CaSn$_5$Te$_6$ [C2/m]; r2SCAN+rVV10; rms vibrational amplitude of Ca in the a direction at 298 K: 0.123 angstrom; b-axis RMS displacement of Ca at 298 K: 0.120 angstrom; 298 K rms displacement ⟨u_c²⟩^(1/2) of calcium atoms: 0.124 angstrom; rms vibrational amplitude of Sn in the a direction at 298 K: 0.149 angstrom; b-axis RMS displacement of Sn at 298 K: 0.144 angstrom; 298 K rms displacement ⟨u_c²⟩^(1/2) of tin atoms: 0.152 angstrom
Cu$_2$MnSnSe$_2$S$_2$ [C2]; r²SCAN; rms vibrational amplitude of Cu in the a direction at 298 K: 0.138 angstrom; b-axis RMS displacement of Cu at 298 K: 0.135 angstrom; 298 K rms displacement ⟨u_c²⟩^(1/2) of copper atoms: 0.136 angstrom; rms vibrational amplitude of Mn in the a direction at 298 K: 0.122 angstrom; b-axis RMS displacement of Mn at 298 K: 0.116 angstrom; 298 K rms displacement ⟨u_c²⟩^(1/2) of manganese atoms: 0.115 angstrom
BaCu2SnSeS3 [P1]; r2SCAN+rVV10; rms vibrational amplitude of Ba in the a direction at 298 K: 0.116 angstrom; b-axis RMS displacement of Ba at 298 K: 0.113 angstrom; 298 K rms displacement ⟨u_c²⟩^(1/2) of barium atoms: 0.127 angstrom; rms vibrational amplitude of Cu in the a direction at 298 K: 0.153 angstrom; b-axis RMS displacement of Cu at 298 K: 0.154 angstrom; 298 K rms displacement ⟨u_c²⟩^(1/2) of copper atoms: 0.126 angstrom
Cu$_2$MgSiSe$_2$S$_2$ [C2]; r²SCAN; rms vibrational amplitude of Cu in the a direction at 298 K: 0.126 angstrom; b-axis RMS displacement of Cu at 298 K: 0.127 angstrom; 298 K rms displacement ⟨u_c²⟩^(1/2) of copper atoms: 0.127 angstrom; rms vibrational amplitude of Mg in the a direction at 298 K: 0.130 angstrom; b-axis RMS displacement of Mg at 298 K: 0.110 angstrom; 298 K rms displacement ⟨u_c²⟩^(1/2) of magnesium atoms: 0.110 angstrom
BaFeRhO$_6$ [P312]; r2SCAN+U; 298 K rms displacement ⟨u_c²⟩^(1/2) of oxygen atoms: 0.106 angstrom; u$_{rms}$,⊥c(O, 298 K): 0.097 angstrom
Ag2HgSiSeS3 [Cm]; r²SCAN; rms vibrational amplitude of Ag in the a direction at 298 K: 0.204 angstrom; b-axis RMS displacement of Ag at 298 K: 0.260 angstrom; 298 K rms displacement ⟨u_c²⟩^(1/2) of silver atoms: 0.189 angstrom; rms vibrational amplitude of Hg in the a direction at 298 K: 0.162 angstrom; b-axis RMS displacement of Hg at 298 K: 0.181 angstrom; 298 K rms displacement ⟨u_c²⟩^(1/2) of mercury atoms: 0.179 angstrom
Ag$_2$SnTe$_2$Se [Cmc2$_1$]; r2SCAN+rVV10; rms vibrational amplitude of Te in the a direction at 298 K: 0.143 angstrom; b-axis RMS displacement of Te at 298 K: 0.172 angstrom; 298 K rms displacement ⟨u_c²⟩^(1/2) of tellurium atoms: 0.171 angstrom; rms vibrational amplitude of Se in the a direction at 298 K: 0.170 angstrom; b-axis RMS displacement of Se at 298 K: 0.130 angstrom; 298 K rms displacement ⟨u_c²⟩^(1/2) of selenium atoms: 0.124 angstrom
RbPbIO$_6$ [P6$_3$22]; r²SCAN; 298 K rms displacement ⟨u_c²⟩^(1/2) of oxygen atoms: 0.131 angstrom; u$_{rms}$,⊥c(O, 298 K): 0.111 angstrom
ZnInGaTeSe$_3$ [P1]; r2SCAN+rVV10; rms vibrational amplitude of Ga in the a direction at 298 K: 0.118 angstrom; b-axis RMS displacement of Ga at 298 K: 0.117 angstrom; 298 K rms displacement ⟨u_c²⟩^(1/2) of gallium atoms: 0.105 angstrom; rms vibrational amplitude of Te in the a direction at 298 K: 0.110 angstrom; b-axis RMS displacement of Te at 298 K: 0.106 angstrom; 298 K rms displacement ⟨u_c²⟩^(1/2) of tellurium atoms: 0.113 angstrom
Ag$_2$MnGeTe$_4$ [I-42m]; r2SCAN+rVV10; 298 K rms displacement ⟨u_c²⟩^(1/2) of tellurium atoms: 0.135 angstrom; u$_{rms}$,⊥c(Te, 298 K): 0.146 angstrom
CdZn2Se3 [Cc]; r2SCAN+rVV10; rms vibrational amplitude of Cd in the a direction at 298 K: 0.130 angstrom; b-axis RMS displacement of Cd at 298 K: 0.129 angstrom; 298 K rms displacement ⟨u_c²⟩^(1/2) of cadmium atoms: 0.133 angstrom; rms vibrational amplitude of Zn in the a direction at 298 K: 0.119 angstrom; b-axis RMS displacement of Zn at 298 K: 0.118 angstrom; 298 K rms displacement ⟨u_c²⟩^(1/2) of zinc atoms: 0.119 angstrom
Ca$_2$AgRuO$_6$ [R3]; r²SCAN; 298 K rms displacement ⟨u_c²⟩^(1/2) of silver atoms: 0.086 angstrom; u$_{rms}$,⊥c(Ag, 298 K): 0.076 angstrom; 298 K rms displacement ⟨u_c²⟩^(1/2) of calcium atoms: 0.108 angstrom; u$_{rms}$,⊥c(Ca, 298 K): 0.090 angstrom; 298 K rms displacement ⟨u_c²⟩^(1/2) of ruthenium atoms: 0.076 angstrom; u$_{rms}$,⊥c(Ru, 298 K): 0.068 angstrom
VOF$_3$ [P2$_1$/c]; r2SCAN+rVV10; rms vibrational amplitude of V in the a direction at 298 K: 0.090 angstrom; b-axis RMS displacement of V at 298 K: 0.085 angstrom; 298 K rms displacement ⟨u_c²⟩^(1/2) of vanadium atoms: 0.101 angstrom; rms vibrational amplitude of O in the a direction at 298 K: 0.104 angstrom; b-axis RMS displacement of O at 298 K: 0.097 angstrom; 298 K rms displacement ⟨u_c²⟩^(1/2) of oxygen atoms: 0.122 angstrom
BaTi2O5 [C2]; r²SCAN; rms vibrational amplitude of Ba in the a direction at 298 K: 0.088 angstrom; b-axis RMS displacement of Ba at 298 K: 0.071 angstrom; 298 K rms displacement ⟨u_c²⟩^(1/2) of barium atoms: 0.085 angstrom; rms vibrational amplitude of Ti in the a direction at 298 K: 0.062 angstrom; b-axis RMS displacement of Ti at 298 K: 0.063 angstrom; 298 K rms displacement ⟨u_c²⟩^(1/2) of titanium atoms: 0.072 angstrom
Ti$_3$VC$_4$ [Cmmm]; r²SCAN; rms vibrational amplitude of C in the a direction at 298 K: 0.057 angstrom; b-axis RMS displacement of C at 298 K: 0.057 angstrom; 298 K rms displacement ⟨u_c²⟩^(1/2) of carbon atoms: 0.057 angstrom
Ag$_3$PdF$_7$ [Cm]; r²SCAN; rms vibrational amplitude of F in the a direction at 298 K: 0.149 angstrom; b-axis RMS displacement of F at 298 K: 0.152 angstrom; 298 K rms displacement ⟨u_c²⟩^(1/2) of fluorine atoms: 0.166 angstrom